r2SCAN on HSE06 geometries gives a Pd(Al) center in wurtzite aluminium nitride in P63mc (charge state -2, total spin 1/2, point group approx. Cs) an integrated spin density summed over all Al sites of 0.03 electrons, an integrated spin density summed over all N sites of 0.31 electrons and an integrated spin density summed over all Pd sites of 0.66 electrons.